Calculations on an In atom (bonded to 6 O at 2.10 to 2.42 Å) in amorphous In-Ga-Zn oxide (In:Ga:Zn = 2:1:1) (defect-free, quenched sample 6) with r²SCAN with semicore states (remark: such values missed their lab check, which had only other elements; a learned potential made the glass; the sign means little, as η is near 1) yield a nuclear quadrupole interaction constant C_Q(¹¹⁵In) of -264 MHz. Calculations on an In atom (bonded to 4 O and 1 H; to 5 O without the defect; 1.89 Å from the defect) at interstitial H (charge -1; as H on metal; nearest metals Zn at 1.7 Å, In at 1.9 Å, Zn at 2.7 Å, In at 2.9 Å and Ga at 3.3 Å) in a-InGaZnO₄ with HSE06 on r²SCAN geometries (remark: such values missed their lab check, which had only other elements; a learned potential made the glass; usually not the lowest form at this charge; includes a lasting rearrangement of the glass) yield a nuclear quadrupole interaction constant C_Q(¹¹⁵In) of 256 MHz. With LAK on r²SCAN geometries, we obtain for an In atom (bonded to 5 O; 3.20 Å from the defect) at an O vacancy holding one H (charge -1; as H on metal; the missing O was bonded to 3 In; nearest metals In at 2.1 Å, In at 2.4 Å, In at 2.5 Å, In at 3.2 Å and In at 3.6 Å) in a-In₂O₃ (remark: such values missed their lab check, which had only other elements; a learned potential made the glass; it may ionize in a larger cell; metals trap two of the electrons, and in HSE06 such forms are almost never as stable as charge +1; includes a lasting rearrangement of the glass; the sign means little, as η is near 1) a nuclear quadrupole interaction constant C_Q(¹¹⁵In) of 321 MHz. With r²SCAN with semicore states, we obtain for an In atom (bonded to 5 O at 2.07 to 2.33 Å) in a-In–Ga–Zn–O with cation ratio In:Ga:Zn = 2:2:1 (defect-free, quenched sample 6) (remark: such values missed their lab check, which had only other elements; a learned potential made the glass) a nuclear quadrupole interaction constant C_Q(¹¹⁵In) of -75 MHz. Calculations on an In atom (bonded to 6 O; to 5 O without the defect; 3.73 Å from the defect) at an O vacancy holding one H (charge +1; as H on metal; the missing O was bonded to 3 In; nearest metals In at 2.0 Å, In at 2.1 Å, In at 2.8 Å, In at 3.3 Å and In at 3.7 Å) in amorphous In-Zn oxide (In:Zn = 2:1) with LAK on r²SCAN geometries (remark: such values missed their lab check, which had only other elements; a learned potential made the glass) yield a nuclear quadrupole interaction constant C_Q(¹¹⁵In) of -203 MHz. Calculations on an In atom (bonded to 5 O; to 6 O without the defect; 3.38 Å from the defect) at interstitial H (charge +1; as a hydroxyl; nearest metals In at 2.4 Å, In at 2.6 Å, In at 2.8 Å, In at 2.9 Å and In at 3.4 Å) in amorphous In-Ga-Zn oxide (In:Ga:Zn = 3:1:2) with HSE06 on r²SCAN geometries (remark: such values missed their lab check, which had only other elements; a learned potential made the glass) yield a nuclear quadrupole interaction constant C_Q(¹¹⁵In) of 216 MHz. Calculations on an In atom (bonded to 5 O; 2.91 Å from the defect) at an O vacancy holding two H (charge 0; as two H on metals; the missing O was bonded to 3 In and 1 Zn; nearest metals Zn at 1.9 Å, In at 2.1 Å, In at 2.2 Å, In at 2.7 Å and Zn at 3.2 Å) in amorphous In-Zn oxide (In:Zn = 1:1) with HSE06 on r²SCAN geometries (remark: such values missed their lab check, which had only other elements; a learned potential made the glass) yield a nuclear quadrupole interaction constant C_Q(¹¹⁵In) of 220 MHz. With LAK on r²SCAN geometries, we obtain for an In atom (bonded to 6 O; to 5 O without the defect; 3.82 Å from the defect) at interstitial H (charge -1; as H on metal; nearest metals In at 1.9 Å, In at 2.1 Å, Ga at 2.2 Å, Zn at 3.0 Å and Zn at 3.1 Å) in a-In–Ga–Zn–O with cation ratio In:Ga:Zn = 5:1:3 (remark: such values missed their lab check, which had only other elements; a learned potential made the glass; usually not the lowest form at this charge) a nuclear quadrupole interaction constant C_Q(¹¹⁵In) of -172 MHz. With LAK on r²SCAN geometries, we obtain for an In atom (bonded to 5 O; 3.86 Å from the defect) at an O vacancy (charge +2; the missing O was bonded to 2 In, 1 Ga and 1 Zn; nearest metals Ga at 2.1 Å, Zn at 2.4 Å, In at 2.4 Å, In at 2.6 Å and Ga at 3.2 Å) in amorphous In-Ga-Zn oxide (In:Ga:Zn = 2:1:2) (remark: such values missed their lab check, which had only other elements; a learned potential made the glass) a nuclear quadrupole interaction constant C_Q(¹¹⁵In) of -315 MHz. Calculations on an In atom (bonded to 6 O at 2.09 to 2.47 Å) in a-In–Ga–Zn–O with cation ratio In:Ga:Zn = 4:2:3 (defect-free, quenched sample 3) with r²SCAN (remark: such values missed their lab check, which had only other elements; a learned potential made the glass) yield a nuclear quadrupole interaction constant C_Q(¹¹⁵In) of -234 MHz and an electric-field-gradient (EFG) asymmetry η of 0.72. Calculations on an In atom (bonded to 6 O at 2.06 to 2.45 Å) in amorphous In-Ga-Zn oxide (In:Ga:Zn = 3:1:1) (defect-free, quenched sample 1) with r²SCAN (remark: such values missed their lab check, which had only other elements; a learned potential made the glass) yield a nuclear quadrupole interaction constant C_Q(¹¹⁵In) of 64 MHz and an electric-field-gradient (EFG) asymmetry η of 0.40. Calculations on an In atom (bonded to 6 O at 2.15 to 2.47 Å) in amorphous In-Ga oxide (In:Ga = 3:1) (defect-free, quenched sample 1) with HSE06 on r²SCAN geometries (remark: such values missed their lab check, which had only other elements; a learned potential made the glass) yield a nuclear quadrupole interaction constant C_Q(¹¹⁵In) of 214 MHz. With HSE06 on r²SCAN geometries, we obtain for an In atom (with a share of the trapped electrons; neighbours O at 2.17, 2.20, 2.38 and 2.52 Å; nearest metal Zn at 2.80 Å; 1.74 Å from the defect) at an O vacancy (charge 0; the missing O was bonded to 1 In, 1 Ga and 2 Zn; nearest metals Zn at 1.7 Å, In at 1.7 Å, Ga at 2.0 Å, Zn at 2.4 Å and Zn at 3.5 Å) in a-In–Ga–Zn–O with cation ratio In:Ga:Zn = 2:1:3 (remark: such values missed their lab check, which had only other elements; a learned potential made the glass; it may ionize in a larger cell; includes a lasting rearrangement of the glass) a nuclear quadrupole interaction constant C_Q(¹¹⁵In) of -377 MHz and an electric-field-gradient (EFG) asymmetry η of 0.49. With r²SCAN, we obtain for an In atom (bonded to 6 O; to 5 O without the defect; 2.70 Å from the defect) at interstitial H (charge -1; as a hydroxyl; nearest metals Ga at 2.4 Å, In at 2.5 Å, Ga at 2.6 Å, In at 2.6 Å and In at 2.7 Å) in amorphous In-Ga oxide (In:Ga = 2:1) (remark: such values missed their lab check, which had only other elements; a learned potential made the glass; metals trap two of the electrons, and in HSE06 such forms are almost never as stable as charge +1) a nuclear quadrupole interaction constant C_Q(¹¹⁵In) of 204 MHz and an electric-field-gradient (EFG) asymmetry η of 0.69. With r²SCAN, we obtain for an In atom (bonded to 6 O at 2.12 to 2.48 Å) in a-In–Ga–Zn–O with cation ratio In:Ga:Zn = 1:1:2 (defect-free, quenched sample 2) (remark: such values missed their lab check, which had only other elements; a learned potential made the glass) a nuclear quadrupole interaction constant C_Q(¹¹⁵In) of -110 MHz and an electric-field-gradient (EFG) asymmetry η of 0.74. With HSE06 on r²SCAN geometries, we obtain for an In atom (bonded to 5 O; to 6 O without the defect; 2.72 Å from the defect) at interstitial H (charge +1; as a hydroxyl; nearest metals In at 2.7 Å, In at 2.7 Å, In at 2.7 Å, Ga at 3.0 Å and In at 3.3 Å) in a-InGaO (In:Ga = 1:1) (remark: such values missed their lab check, which had only other elements; a learned potential made the glass) a nuclear quadrupole interaction constant C_Q(¹¹⁵In) of 330 MHz. With r²SCAN, we obtain for an In atom (bonded to 5 O; 3.61 Å from the defect) at an O vacancy holding one H (charge +1; as H on metal; the missing O was bonded to 2 In, 1 Ga and 1 Zn; nearest metals In at 2.1 Å, Zn at 2.2 Å, In at 2.2 Å, Ga at 2.4 Å and In at 3.6 Å) in a-In–Ga–Zn–O with cation ratio In:Ga:Zn = 10:1:1 (remark: such values missed their lab check, which had only other elements; a learned potential made the glass; the sign means little, as η is near 1) a nuclear quadrupole interaction constant C_Q(¹¹⁵In) of -178 MHz and an electric-field-gradient (EFG) asymmetry η of 0.98. With r²SCAN, we obtain for an In atom (bonded to 6 O; 2.45 Å from the defect) at interstitial H (charge +1; as a hydroxyl; nearest metals Ga at 2.4 Å, In at 2.4 Å, Zn at 2.5 Å, Ga at 2.6 Å and Ga at 2.9 Å) in a-In–Ga–Zn–O with cation ratio In:Ga:Zn = 2:3:1 (remark: such values missed their lab check, which had only other elements; a learned potential made the glass) a nuclear quadrupole interaction constant C_Q(¹¹⁵In) of -176 MHz and an electric-field-gradient (EFG) asymmetry η of 0.27. Calculations on an In atom (bonded to 6 O at 2.11 to 2.34 Å) in a-In–Ga–Zn–O with cation ratio In:Ga:Zn = 4:1:1 (defect-free, quenched sample 3) with LAK on r²SCAN geometries (remark: such values missed their lab check, which had only other elements; a learned potential made the glass) yield a nuclear quadrupole interaction constant C_Q(¹¹⁵In) of -205 MHz.